DFT (LDA) run on PbCdI4 [P3m1], +2.4% (0001) biaxial strain finished: volume = 37.4 Å³/atom